Simulation summary

Within rev-vdW-DF2, CH<sub>2</sub>CNHCH<sub>2</sub>(ads) on CoSi(100) with Co/Si termination is found to have a shortest adsorbate-to-substrate C–Si bond distance of 1.95 angstrom, a shortest adsorbate-to-substrate C–Co bond distance of 1.87 angstrom, a longest intra-adsorbate C-H bond length of 1.11 angstrom, a C–C bond length in the adsorbate of 1.49 angstrom, a longest intra-adsorbate C-N bond length of 1.46 angstrom and a d(N–H) in the adsorbate of 1.02 angstrom. Within harmonic transition-state theory on optB88-vdW//rev-vdW-DF2, SiCl<sub>3</sub>OCH(CH<sub>3</sub>)<sub>2</sub>* → SiCl<sub>2</sub>OCH(CH<sub>3</sub>)<sub>2</sub>* + Cl* on C49 TiSi<sub>2</sub>(021) (Si-terminated, a < c < b setting) (remark: the same calculation in rev-vdW-DF2 missed its lab check on barriers; the saddle is mainly another motion than the bond's breaking) is found to have a log10 of the forward rate constant in s⁻¹ at 200 °C of 5.1, a log10 of the forward rate constant in s⁻¹ at 300 °C of 6.3, a log10 of the forward rate constant in s⁻¹ at 400 °C of 7.2, a log10(k<sub>rev</sub>/s⁻¹) at 300 °C, per site at unit coverages of -2.1 and a log₁₀ of the surface reaction probability per collision from the gas phase at 300 °C of -5.0. Within HSE06-D3//r²SCAN+rVV10, CF<sub>4</sub> on am-Al<sub>2</sub>O<sub>3</sub> with a surface OH concentration of 7.2×10¹⁴ cm⁻² (molecular adsorption, coverage 0.90 nm⁻²) (remark: not checked against measurements; one small patch, and a learned potential made the glass; the surface is metastable, as it has a lower form; a bond of the surface opens) is found to have an adsorption energy (negative if bound) of -0.29 eV. Within HSE06 ΔSCF on r²SCAN+rVV10 geometries, a C atom (in C6H18HfN3; bonded to 3 H and N; one of 6 alike) of the adsorbed product of the step O-H* + Hf(NMe2)4 → O-Hf(NMe2)3* + HNMe2 on dimer-reconstructed Si<sub>0.5</sub>Ge<sub>0.5</sub>(100) bearing OH on Si and H on Ge in all dimers, in an alternating left-right pattern along the row (surface coverage 0.82 nm⁻²) (remark: its lab check passed, but had no case like this; one random arrangement of the alloy; the product may have lower forms) is found to have a binding energy E<sub>b</sub> of the carbon 1s level with respect to the vacuum level of the surface without adsorbates (calibrated to one measured line) of 290.36 eV. the reaction CH2C* → CH2* + C* on Sc/Si-terminated ScSi(010) (axes c < a < b) was studied in harmonic transition-state theory on RPBE//rev-vdW-DF2 (remark: the program warned about an electronic state), where its log10 of the forward rate constant in s⁻¹ at 200 °C equals -5.1, its log10 of the forward rate constant in s⁻¹ at 300 °C equals -1.9, its log10 of the forward rate constant in s⁻¹ at 400 °C equals 0.4 and its log10(k<sub>rev</sub>/s⁻¹) at 300 °C, per site at unit coverages equals 7.5. W at the Σ3 (111)[1-10] symmetric tilt grain boundary in fcc Cu (one solute atom per 0.66 nm²) was studied in r²SCAN (remark: only its sign was checked against measurements), where its Rice-Wang change in work of separation per solute atom, solute at its most stable site on either fracture surface (negative if embrittling) equals 0.05 eV and its Δ(2γ_int), solute at its most stable site on either fracture surface equals 0.01 J/m2. Within ωB97M-V//ωB97X-D3(BJ), the gas-phase dissociation LuH → Lu + H (remark: not checked against measurements; includes a large, rough spin-orbit shift; an atom's spin-orbit lowering may be too small) is found to have a BDE(0 K) of 3.14 eV. the gas-phase dissociation Hdmap⁺ → CH2NMe2 + CH3CHOH⁺ (parent molecule: 1-dimethylamino-2-propanol) was studied in ωB97M-V//ωB97X-D3(BJ) (remark: not checked against measurements), where its dissociation energy D_0 equals 2.43 eV.